transition-state theory on HSE06-D3(BJ)//r2SCAN+rVV10 gives the reaction O-H* + HfCpCl3 → O-Hf(C5H5)Cl2* + HCl (HfCpCl3 = trichloro(cyclopentadienyl)hafnium) at a full inhibitor layer of (dimethylamino)trimethylsilane (bound by SiMe3(NMe2) + H* → SiC3H9* + C2H7N; 2.8 per nm²) on a-SiO₂ (4.1 OH/nm²) (surface cell area 1.45 nm², p = 10 Pa) (remark: not checked against measurements; one patch of a glass that a learned potential made; the slab has a lower form; with estimated vibrations) a log10 of the rate constant from the adsorbed state in s⁻¹ at 250 °C of -9.0.